{"compound": "GdRu4Sn6", "space_group": "I-42m", "system": "(100) surface, 10.2 Å film", "method": "DFT-PBEsol", "electronic density of states near the Fermi level (within about 0.2 eV) [states/eV per atom]": 0.674, "electron spin polarization in an energy window around E_F [%]": -7.01, "largest local magnetic moment (spin contribution) [Bohr magnetons]": 6.976}
{"compound": "VTaGe", "space_group": "P4/nmm", "system": "(100) surface, d_slab = 7.1 Å", "method": "DFT-PBEsol", "electronic density of states near the Fermi level (within about 0.2 eV) [states/eV per atom]": 0.895}
{"compound": "Al₄NiCo₂", "space_group": "R3m", "system": "(112̄0) surface, d_slab = 6.8 Å", "method": "DFT-HSE06", "electronic density of states near the Fermi level (within about 0.2 eV) [states/eV per atom]": 0.295, "electron spin polarization in an energy window around E_F [%]": 13.90, "largest local magnetic moment (spin contribution) [Bohr magnetons]": 1.815}
{"compound": "Zn₂Ni₆Pt", "space_group": "C2/m", "system": "(100) surface, d_slab = 15.1 Å", "method": "DFT-HSE06", "electronic density of states near the Fermi level (within about 0.2 eV) [states/eV per atom]": 0.239, "electron spin polarization in an energy window around E_F [%]": -5.48, "largest local magnetic moment (spin contribution) [Bohr magnetons]": 1.000}
{"compound": "AgAuTiMg", "space_group": "F4̄3m", "system": "(110) surface, d_slab = 9.1 Å", "method": "DFT-HSE06", "electronic density of states near the Fermi level (within about 0.2 eV) [states/eV per atom]": 0.468}
{"compound": "Ni3Sn-type Pt₃U", "system": "(0001) surface, d_slab = 5.0 Å", "method": "PBEsol+SOC", "remark": "doubtful", "electronic density of states near the Fermi level (within about 0.2 eV) [states/eV per atom]": 1.790, "largest local magnetic moment (spin contribution) [Bohr magnetons]": 1.118, "largest orbital moment magnitude on any atom [Bohr magnetons]": 1.360}
{"compound": "Cu₅Pd", "space_group": "Cmmm", "method": "EV93", "electronic density of states near the Fermi level (within about 0.2 eV) [states/eV per atom]": 0.304}
{"compound": "SnLaMg", "space_group": "P4/nmm", "system": "(100) surface, d_slab = 4.6 Å", "method": "DFT-r2SCAN", "electronic density of states near the Fermi level (within about 0.2 eV) [states/eV per atom]": 0.926}
{"compound": "AgLa₆Mg₅", "space_group": "Cmmm", "system": "(100) surface, d_slab = 8.2 Å", "method": "BEEF-vdW", "electronic density of states near the Fermi level (within about 0.2 eV) [states/eV per atom]": 1.242}
{"compound": "PdFeZr₂", "space_group": "P4/mmm", "system": "(110) surface, d_slab = 6.8 Å", "method": "DFT-PBEsol", "electronic density of states near the Fermi level (within about 0.2 eV) [states/eV per atom]": 0.714, "electron spin polarization in an energy window around E_F [%]": -1.00, "largest local magnetic moment (spin contribution) [Bohr magnetons]": 0.180}
{"compound": "CeAl", "system": "(110) film, about 9 Å thick, with Y for the outermost Ce", "method": "PBEsol+SOC", "electronic density of states near the Fermi level (within about 0.2 eV) [states/eV per atom]": 2.289, "largest local magnetic moment (spin contribution) [Bohr magnetons]": 0.715, "largest orbital moment magnitude on any atom [Bohr magnetons]": 0.413}
{"compound": "PtY₅S₄", "space_group": "I4/mmm", "system": "(100) surface, d_slab = 7.8 Å", "method": "DFT-r2SCAN", "electronic density of states near the Fermi level (within about 0.2 eV) [states/eV per atom]": 0.613}
{"compound": "ReMo₃WS₁₀", "space_group": "Cm", "system": "ultrathin sheet, 2 layers thick", "method": "HSE06+D3(BJ)", "electronic density of states near the Fermi level (within about 0.2 eV) [states/eV per atom]": 0.098}
{"compound": "Nb5Mo4Al", "space_group": "P4/mmm", "system": "(110) surface, 6.9 Å film", "method": "DFT-PBEsol", "electronic density of states near the Fermi level (within about 0.2 eV) [states/eV per atom]": 1.007}
{"compound": "TaHf₂C₂N", "space_group": "P3m1", "system": "(112̄0) surface, d_slab = 8.0 Å", "method": "r2SCAN+SOC", "electronic density of states near the Fermi level (within about 0.2 eV) [states/eV per atom]": 0.362}
{"compound": "La6Ag5Al", "space_group": "Cmmm", "system": "(010) surface, 8.0 Å film", "method": "BLYP", "electronic density of states near the Fermi level (within about 0.2 eV) [states/eV per atom]": 1.111}
{"compound": "Zn₃NiY", "space_group": "P2₁/m", "system": "(100) surface, d_slab = 12.1 Å", "method": "DFT-PBEsol", "electronic density of states near the Fermi level (within about 0.2 eV) [states/eV per atom]": 0.638}
{"compound": "TiCo2Ge", "space_group": "Fm-3m", "system": "(110) surface, 6.1 Å film", "method": "DFT-r2SCAN", "remark": "doubtful", "electronic density of states near the Fermi level (within about 0.2 eV) [states/eV per atom]": 0.568, "electron spin polarization in an energy window around E_F [%]": -11.46, "largest local magnetic moment (spin contribution) [Bohr magnetons]": 1.183}
{"compound": "Fe₈N", "system": "(101) thin film, thickness of about 8 Å, with substitution of the outermost Fe by Mn", "method": "DFT-r2SCAN", "electronic density of states near the Fermi level (within about 0.2 eV) [states/eV per atom]": 0.707, "electron spin polarization in an energy window around E_F [%]": -44.17, "largest local magnetic moment (spin contribution) [Bohr magnetons]": 3.380}
{"compound": "FeRh2Al3", "space_group": "P4/mmm", "system": "(101) surface, 8.3 Å film", "method": "DFT-r2SCAN", "electronic density of states near the Fermi level (within about 0.2 eV) [states/eV per atom]": 0.388, "electron spin polarization in an energy window around E_F [%]": -30.15, "largest local magnetic moment (spin contribution) [Bohr magnetons]": 2.290}
{"compound": "Hf2CuGe2", "space_group": "C2/m", "method": "DFT-PBEsol", "electronic density of states near the Fermi level (within about 0.2 eV) [states/eV per atom]": 0.410, "VRH shear modulus G [GPa]": 78.36, "E_VRH [GPa]": 200.4, "Poisson's ratio from the Hill-averaged bulk and shear moduli": 0.279, "speed of sound (longitudinal, polycrystalline) [km s⁻¹]": 4.724, "transverse wave speed c_T in a polycrystalline solid [km s⁻¹]": 2.616}
{"compound": "Co₃Mo", "space_group": "Pmmn", "system": "(100) surface, d_slab = 8.0 Å", "method": "DFT-PBEsol", "electronic density of states near the Fermi level (within about 0.2 eV) [states/eV per atom]": 1.128, "electron spin polarization in an energy window around E_F [%]": -36.59, "largest local magnetic moment (spin contribution) [Bohr magnetons]": 0.946}
{"compound": "BiTeS₂O", "space_group": "P4/nmm", "system": "(100) surface, d_slab = 11.8 Å", "method": "DFT (LDA)", "electronic density of states near the Fermi level (within about 0.2 eV) [states/eV per atom]": 0.286}
{"compound": "InNi₂CoSb", "space_group": "P6̄m2", "system": "(112̄0) surface, d_slab = 6.2 Å", "method": "optB88-vdW", "electronic density of states near the Fermi level (within about 0.2 eV) [states/eV per atom]": 0.997}
{"compound": "Cu₄Ag₅", "space_group": "P31m", "system": "(101̄0) surface, d_slab = 16.5 Å", "method": "DFT-r2SCAN", "electronic density of states near the Fermi level (within about 0.2 eV) [states/eV per atom]": 0.266}
{"compound": "CeC₂", "system": "(110) thin film, thickness of about 10 Å, with substitution of the outermost Ce by La", "method": "DFT-HSE06", "electronic density of states near the Fermi level (within about 0.2 eV) [states/eV per atom]": 0.355}
{"compound": "Mg2YNi", "system": "(001) film, about 12 Å thick (on the ordered crystal's own axes), with Zn for the outermost Mg", "method": "DFT-PBEsol", "electronic density of states near the Fermi level (within about 0.2 eV) [states/eV per atom]": 0.578}
{"compound": "Cu₁₃Pt₂", "space_group": "P1̄", "system": "(100) surface, d_slab = 10.6 Å", "method": "DFT-r2SCAN", "electronic density of states near the Fermi level (within about 0.2 eV) [states/eV per atom]": 0.345}
{"compound": "IrLaCa₂", "space_group": "Pnma", "system": "(010) surface, d_slab = 9.6 Å", "method": "DFT-r2SCAN", "electronic density of states near the Fermi level (within about 0.2 eV) [states/eV per atom]": 0.897}
{"compound": "Pd₂SrSb₂", "space_group": "P4/nmm", "system": "(100) surface, d_slab = 6.9 Å", "method": "HSEsol", "electronic density of states near the Fermi level (within about 0.2 eV) [states/eV per atom]": 0.508}
{"compound": "zeta′-SnAu₅", "system": "(101̄0) surface, d_slab = 4.4 Å", "method": "DFT-r2SCAN", "remark": "doubtful", "electronic density of states near the Fermi level (within about 0.2 eV) [states/eV per atom]": 0.272}
{"compound": "MgLa2Al", "space_group": "P4/mmm", "system": "(110) surface, 8.0 Å film", "method": "DFT-r2SCAN", "remark": "doubtful: the cells may differ in a second way, such as a distortion that only some of them made, so their differences needn't come from the stated change", "electronic density of states near the Fermi level (within about 0.2 eV) [states/eV per atom]": 0.905}